Computed values

[r2SCAN-D4/SMD//B3LYP-D4] Si–O bond cleavage in Si(OSiH₃)₃-OH (SiO₂ cluster model) by HO₂⁻ in aqueous solution with the anion's O–O bond left intact, 3 further explicit waters, etchant at 1 mol/L, associative path (remark: this method missed its lab check): overall free-energy barrier ΔG‡ (25 °C, largest climb from the reactants or any earlier minimum) = 73.2 kJ mol⁻¹, per-bond log10 TST rate (rate in s⁻¹) for 1 M etchant at T = 25 °C = 0.0
[r²SCAN] indium-doped SiGe (F-43m) with a dopant concentration of 7.3×10²⁰ atoms/cm³ (3.12% of the silicon replaced), ordered alloy, periodic array of neutral dopants, at the undoped r2SCAN lattice, no spin-orbit coupling (remark: the same calculation in HSE06 missed its lab check): plasma effective mass of holes (undoped host, rigid bands, same carrier density) = 0.317 m_0, rigid-band unscreened plasma energy of the pristine host at equal hole density = 1.78 eV
[RPBE//rev-vdW-DF2] the reaction NiCl2* + H* → NiCl* + HCl* on Si-terminated NiSi2(111): E_TS − E_IS, with the reactants adsorbed separately as the initial state = 1.54 eV
[transition-state theory on HSE06-D3(BJ)//r2SCAN+rVV10] amorphous Si3N4 with 4.3 NH2 and 4.3 NH per nm², Mo(CO)6 adsorbed on a full inhibitor layer of CF3COOH (bound by CF3COOH + NH2* → C2O2F3* + NH3; 3.4 per nm²), less one molecule per cell,, 1.16 nm² cell (remark: not checked against measurements; one patch of a glass that a learned potential made; the slab has a lower form; with estimated vibrations): activation energy of non-dissociative desorption at 250 °C (Arrhenius) = 0.55 eV, 150 °C rate constant for desorption as the intact molecule, as log10(k/s⁻¹) = 9.8, 250 °C rate constant for desorption as the intact molecule, as log10(k/s⁻¹) = 11.1, 350 °C rate constant for desorption as the intact molecule, as log10(k/s⁻¹) = 12.0